According to MACE-MPA-0 (machine-learned potential), InGaSeTe (space group C2) has a min. optical phonon freq. at Γ (imag. as negative) of 24.65 cm-1.
At the PBEsol level, YScInN$_3$ (space group I4mm) shows a min. optical phonon freq. at Γ (imag. as negative) of 99.87 cm-1.
According to PET-OMat-S (machine-learned potential), L10 NiPd (space group P4/mmm) has a min. optical phonon freq. at Γ (imag. as negative) of 180.6 cm-1.
According to PET-OMat-S+D3(BJ) (machine-learned potential), WMoO$_4$ (space group Cm) has a min. optical phonon freq. at Γ (imag. as negative) of 172.2 cm-1.
According to PBE, HfWC (space group P3m1) has a min. optical phonon freq. at Γ (imag. as negative) of 115.4 cm-1.
At the PET-OMat-S+D3(BJ) (machine-learned potential) level, MnS2 (space group P-1) shows a min. optical phonon freq. at Γ (imag. as negative) of 161.8 cm-1.
At the PBEsol level, In$_3$PAsSb (space group Cm) shows a min. optical phonon freq. at Γ (imag. as negative) of 43.45 cm-1.
According to PBE, Ta$_2$NbRu$_3$ (space group P4/mmm) has a min. optical phonon freq. at Γ (imag. as negative) of 66.13 cm-1.
According to PET-OMAD-S (machine-learned potential), Y$_2$ScGaN$_4$ (space group R3m) has a min. optical phonon freq. at Γ (imag. as negative) of 78.81 cm-1.
At the PBEsol level, InGaSb$_2$ (space group P3m1) shows a min. optical phonon freq. at Γ (imag. as negative) of 30.54 cm-1.
According to PBE, ZrFePdSi2 (space group I-4m2) has a min. optical phonon freq. at Γ (imag. as negative) of 131.0 cm-1.
According to PET-OMat-S+D3(BJ) (machine-learned potential), BiSbSeTe$_2$ (space group R3m) has a min. optical phonon freq. at Γ (imag. as negative) of 46.08 cm-1.
According to PBE+D3(BJ), InGaSe$_2$ (space group P$\bar{3}$m1) has a min. optical phonon freq. at Γ (imag. as negative) of 17.81 cm-1.
At the PET-OMat-S (machine-learned potential) level, PdNiSi2 (space group Pmn21) shows a min. optical phonon freq. at Γ (imag. as negative) of 101.2 cm-1.
At the MACE-MPA-0 (machine-learned potential) level, Ni3In2Sb2 (space group Cm) shows a min. optical phonon freq. at Γ (imag. as negative) of 82.94 cm-1.
At the PBEsol level, TaSiC$_2$ (space group R3m) shows a min. optical phonon freq. at Γ (imag. as negative) of 137.0 cm-1.
According to PET-OMat-S (machine-learned potential), NbMn (space group Cmmm) has a min. optical phonon freq. at Γ (imag. as negative) of 195.3 cm-1.
According to SevenNet-l3i5 (machine-learned potential), TlBiSSe (space group C2/m) has a min. optical phonon freq. at Γ (imag. as negative) of 32.54 cm-1.
At the EAM (force field) level, W$_5$Mo$_2$ (space group C2/m) shows a min. optical phonon freq. at Γ (imag. as negative) of 93.29 cm-1.
At the PET-OMat-S (machine-learned potential) level, NaAu$_2$CdGe$_2$ (space group Imm2) shows a min. optical phonon freq. at Γ (imag. as negative) of 35.07 cm-1.
At the MEAM (force field) level, PdNi$_5$ (space group C2/m) shows a min. optical phonon freq. at Γ (imag. as negative) of 131.4 cm-1.
According to PET-OMat-S (machine-learned potential), IrNiGeSi (space group Pmn21) has a min. optical phonon freq. at Γ (imag. as negative) of 83.28 cm-1.
At the PBE level, Fe$_3$PtPd$_2$ (space group P4/mmm) shows a min. optical phonon freq. at Γ (imag. as negative) of 69.32 cm-1.
According to PBE, In$_2$GaAl$_2$Sb$_5$ (space group R3m) has a min. optical phonon freq. at Γ (imag. as negative) of 27.32 cm-1.
At the PBEsol level, YScIn2N4 (space group R-3m) shows a min. optical phonon freq. at Γ (imag. as negative) of 85.75 cm-1.
According to PET-OMAD-S (machine-learned potential), LiAgTa$_2$Te$_6$ (space group C2/m) has a min. optical phonon freq. at Γ (imag. as negative) of 16.95 cm-1.
At the PET-OMAD-S (machine-learned potential) level, NbV$_2$Si$_6$ (space group C222) shows a min. optical phonon freq. at Γ (imag. as negative) of 157.6 cm-1.
At the SevenNet-l3i5 (machine-learned potential) level, Ru$_2$CoNi$_3$Al$_6$ (space group Cmmm) shows a min. optical phonon freq. at Γ (imag. as negative) of 110.8 cm-1.
At the MEAM (force field) level, CoCu (space group R$\bar{3}$m) shows a min. optical phonon freq. at Γ (imag. as negative) of 124.8 cm-1.
At the MACE-MPA-0 (machine-learned potential) level, Pb$_6$SeTe$_5$ (space group P$\bar{3}$m1) shows a min. optical phonon freq. at Γ (imag. as negative) of 21.63 cm-1.
According to PET-MAD-S 1.6 (machine-learned potential), Ti$_2$HfCN$_2$ (space group Imm2) has a min. optical phonon freq. at Γ (imag. as negative) of 165.6 cm-1.
According to PET-OMAD-S (machine-learned potential), Ga$_5$N$_2$P$_2$As (space group R3m) has a min. optical phonon freq. at Γ (imag. as negative) of 47.90 cm-1.